DFT results

Within r2SCAN+rVV10, SiCl4 on an initially clean (110) surface of GaAs (molecular adsorption, coverage 0.74 nm⁻²) (remark: at best metastable, as a reacted form is lower in r2SCAN+rVV10) is found to have an adsorption-induced deformation energy of the surface of 0.01 eV, a molecular deformation energy on adsorption of 0.01 eV, an adsorbate-surface interaction energy E_int at the adsorbed geometry of -0.49 eV, a non-local van der Waals contribution to the adsorption energy of -0.32 eV, a change in zero-point energy upon adsorption of 0.01 eV and an ω_max of the adsorbate (harmonic) of 619 1/cm.
I atom transfer from adsorbed SiI3 to the Si-terminated (112) surface of tetragonal MoSi2, leaving SiI2* was studied in r2SCAN+rVV10//rev-vdW-DF2 (remark: not checked against measurements; a pose with a barely broken bond is lower), where its surface reaction energy ΔE, each adsorbate in its own cell equals -0.51 eV.
Within BEEF-vdW on rescaled rev-vdW-DF2 geometries, subsurface H migration toward the (110) surface of W (initial state: most stable subsurface site down to 2.15 Å, final state: most stable surface site, 1.8 H atoms nm⁻²) is found to have an overall barrier height excluding zero-point energy of 0.05 eV.
Within transition-state theory on optB88-vdW//r2SCAN+rVV10, the reaction Ru(tmm)(CO)3 → Ru(tmm)(CO)2* + CO (Ru(tmm)(CO)3 = tricarbonyl(trimethylenemethane)ruthenium) at a full inhibitor layer of trimethoxy(propyl)silane (bound by Si(nPr)(OMe)3 + H* → SiC5H13O2* + CH4O; 2.8 per nm²) on OH-terminated amorphous SiO2 (4.1 OH nm⁻²) (at a gas pressure of 10 Pa, in a 1.45 nm² simulation cell) (remark: not checked against measurements; a structure isn't fully relaxed; from a constrained structure, not a true saddle; one patch of a glass that a learned potential made; the slab has a lower form; with estimated vibrations) is found to have a log10 of the surface reaction rate constant relative to the adsorbed state, k in s⁻¹, T = 250 °C of -50.1.
Within harmonic transition-state theory on RPBE//rev-vdW-DF2, the reaction TaCp(CO)4* → Ta(cyclo[CCHCHCHCH])(CO)4* + H* on Si-terminated TaSi2(10-12) (remark: the surface itself rearranges; the reactant is unbound in this method, so this means little) is found to have a log10(k_f/s⁻¹) at 200 °C of 3.2, a log10(k_f/s⁻¹) at 300 °C of 4.9 and a log10(k_f/s⁻¹) at 400 °C of 6.2.
Within rev-vdW-DF2//r2SCAN+rVV10, the etch step (*Si)2(*SiH)SiH + H2O(g) + NH3(g) → (*Si)2(*SiH)Si(OH) + H2(g) + NH3(g) (H2O replacing H, with NH3 as the proton's relay) on (2×1)-reconstructed Si(100) carrying one H on every dimer atom (surface unit cell of 1.18 nm²) (remark: not checked against measurements) is found to have a joint adsorption energy of both molecules prior to reaction, with negative values for bound states of -0.62 eV, a reaction energy from the separated reactants to the separated products of -0.58 eV, a reaction energy from the separated reactants to the adsorbed products, before desorption of -0.94 eV and a total desorption energy of both gaseous products of 0.36 eV.
Within ωB97M-V//ωB97X-D3(BJ), the reaction YCl⁺(g) → Y⁺(g) + Cl(g) (remark: not checked against measurements; a ground state's spin is unsure; spin-contaminated) is found to have a dissociation energy (T = 0 K) of 4.79 eV.
Within DD-RSH-CAM, silicon in an interstitial position in zinc-blende GaP (F-43m) (remark: a lower state may be missing; a charge may not be stable; a further charge may be stable; this method missed its lab check) is found to have an upper limit of the stable charge-state range of 2 e.
CH2CHCCH(a) → CHCHCCH(a) + H(a) on the Ru(10-15) facet was studied in harmonic transition-state theory on r2SCAN+rVV10//rev-vdW-DF2 (remark: the same calculation in rev-vdW-DF2 missed its lab check on barriers), where its log10(k_f/s⁻¹) at 200 °C equals 9.0, its log10(k_f/s⁻¹) at 300 °C equals 9.7, its log10(k_f/s⁻¹) at 400 °C equals 10.2, its log10 of the reverse rate constant in s⁻¹ at 300 °C, per site at unit coverages equals 6.0 and its log10 of the reaction probability per incident gas molecule at 300 °C equals 0.0.
The reaction Hf(NMe2)4 → C8H23HfN4* + H* (by C-H scission; Hf(NMe2)4 = tetrakis(dimethylamido)hafnium) at a full inhibitor layer of bis(dimethylamino)dimethylsilane (bound by SiMe2(NMe2)2 → SiC6H17N2* + ½ H2; 0.7 per nm²) on clean Co(0001) (1.47 nm² surface unit cell) was studied in r2SCAN+rVV10, where its d_TS(C–H), reacting atoms equals 1.77 Å, its d_TS(H–Co), reacting atoms equals 1.68 Å and its d_TS(C–Co), reacting atoms equals 2.53 Å.
Within DFT-PBEsol, the band of the bend of CH bonded to two C and Hf (the 8th highest in wavenumber of 8 such; one mode per cell) at the reacting site after the step O-H* + Hf(MeCp)2Me(OMe) → O-Hf(MeCp)2(OMe)* + CH4 on (0001)-oriented α-Al2O3 with a hydroxylated surface (15.3 bridging OH sites/nm²) (1.4 nm² supercell) (remark: such values missed their lab check in r2SCAN+rVV10; the product may have lower forms) is found to have an ω_harm of 759 1/cm.
monoclinic (P21/c) Hf0.5Zr0.5O2 with Ce on 12.5% of the cation sites (clamped to the polar phase's (111) plane at +2% biaxial strain, in its own lowest orientation, one quasi-random Hf14Zr14Ce4O64 cell) was studied in r2SCAN+rVV10, where its V per cation equals 34.56 Å³ and its average biaxial film stress σ_f (compressive negative) equals -1.4 GPa.
layered hexagonal Al0.75Sc0.25N alloyed with La (8.33% of the cation sublattice), flat layers imposed (zero stress, one Al32Sc12La4N48 special quasirandom structure (SQS)) was studied in r2SCAN+rVV10, where its ECN of N equals 4.1 and its mean bond length around N equals 2.013 Å.
An In atom (bonded to 6 O; to 5 O without the defect; 3.80 Å from the defect) at interstitial H (charge -1; as H on metal; nearest metals In at 1.7 Å, In at 2.1 Å, Zn at 2.5 Å, In at 3.2 Å and In at 3.4 Å) in amorphous In-Ga-Zn oxide (In:Ga:Zn = 2:1:1) was studied in HSE06 on r2SCAN geometries (remark: such values missed their lab check, which had only other elements; a learned potential made the glass; usually not the lowest form at this charge; includes a lasting rearrangement of the glass; the sign means little, as η is near 1), where its ¹¹⁵In NQCC (C_Q) equals 199 MHz.
Within a collision-limit estimate on CCSD(T)//PBE0-D3(BJ), the gas-phase reaction GaCl2(NC4H8) → GaCl2 + NC4H8 (NC4H8: pyrrolidino) (remark: not checked against measurements) is found to have an upper limit of log10 k∞ (k∞ in s⁻¹) at 200 °C of -15.5, an upper limit of log10 k∞ (k∞ in s⁻¹) at 300 °C of -9.3 and an upper limit of log10 k∞ (k∞ in s⁻¹) at 400 °C of -5.0.
Within DD-PBE0, the molecular O2 interstitial defect in low-density a-InGaZnO4 (5.24 g/cc) (adjacent to a void, where the charge 0 state is a triplet O2 molecule with no metal bound to either O) (remark: a learned potential made the glass; not checked against measurements, and a related check on crystals missed; one site in one model) is found to have a charge-state transition level (0/2-) under the CBM of 0.85 eV, a charge-state transition level (0/-) under the CBM of 0.89 eV and a charge-state transition level (-/2-) under the CBM of 0.80 eV.
Within PBEsol on rescaled r2SCAN geometries, a free-standing (100) slab, 0.8 nm thick, of tetragonal CuAl2 (I4/mcm) (8-layer slab, Al-terminated on both sides, outermost Al–Al interlayer spacing 1.09 Å before relaxation, ordered F adlayer on the top surface at 3.5 atoms/nm²) (remark: not checked against measurements) is found to have a fluorine adsorption energy ΔE_ads per adatom (referenced to ½ F2, negative if favorable, without zero-point correction) of -4.26 eV.
Within RPBE//rev-vdW-DF2, CH2C(CH)O adsorbed on Rh(111) (remark: the same calculation in rev-vdW-DF2 missed its lab check) is found to have an energy of formation from CH4(g), H2O(g) and H2(g) of 4.84 eV.
Within r2SCAN-D4//ωB97X-D3(BJ), the gas-phase dissociative electron attachment e⁻ + SiMe3(iBu) → SiMe3 + iBu⁻ (remark: not checked against measurements) is found to have a thermodynamic threshold energy at 0 K of 3.52 eV.
Hydrogen in an interstitial position in monoclinic ZrO2 (P21/c) (charge 0, spin 1/2, about C1 symmetry, nucleus: O with 4 Zr at 2.15 to 2.24 Å, 2.2 Å from the atom with the most spin) was studied in r2SCAN on HSE06 geometries (remark: this charge is never the stable one; in a test radical the isotropic part was over 25% off the all-electron value), where its ¹⁷O Fermi contact term equals -2.19 MHz and its anisotropic ¹⁷O hyperfine coupling constant b (A∥ = a + 2b) equals -2.60 MHz.
orthorhombic Li2La2Ge3 (Cmcm) (r2SCAN-relaxed structure, a < c < b) was studied in PBEsol + Boltzmann transport with a constant mean free path (remark: the same calculation in r2SCAN missed its lab check; a component's sign depends on the scattering that is assumed; so anisotropic that a polycrystal's value can lie far from the mean), where its low-field Hall coefficient R_0 for H ∥ a at T = 295 K equals -9.65 ×10⁻¹⁰ m³/C, its ordinary low-field Hall coefficient R_H for B ∥ b at 295 K (negative for electrons) equals 1.26 ×10⁻¹⁰ m³/C, its ordinary weak-field Hall coefficient at 295 K with the field along the c axis (negative for electron-like carriers) equals 25.5 ×10⁻¹⁰ m³/C and its directional mean of the ordinary Hall coefficient for ω_cτ ≪ 1 at 295 K (R_H < 0 for electrons) equals 5.70 ×10⁻¹⁰ m³/C.
A Ga atom (bonded to 4 O at 1.86 to 1.88 Å) in amorphous Ga2O3 (defect-free, quenched sample 4) was studied in r2SCAN with semicore states (remark: such values missed their lab check; a learned potential made the glass), where its ⁷¹Ga quadrupolar coupling constant C_Q equals -21.3 MHz.
Within DFT-r2SCAN, oxygen interstitial defect in a-In-Ga-O, In/Ga = 1/1 (site that forms a peroxide in charge state 0, with one O bonded to Ga at 2.00 Å and In at 2.16 Å and the other to In at 2.22, 2.34 and 2.53 Å) (remark: a learned potential made the glass; not checked against measurements, and a related check on crystals missed; a single hole may be bound too weakly; one site in one model) is found to have a correlation energy U including structural relaxation of -0.73 eV.
initially bare monoclinic HfO2(-111), after replacing 0.8 O per nm² by S (1.31 nm² cell) was studied in r2SCAN+rVV10 (remark: from a provisional projection), where its initial mean ICOHP of intact Hf–O backbonds, surface Hf later bonded to 1 added S equals -4.87 eV and its final-state average ICOHP of the unbroken back bonds to O of surface Hf atoms having 1 added S neighbours equals -4.94 eV.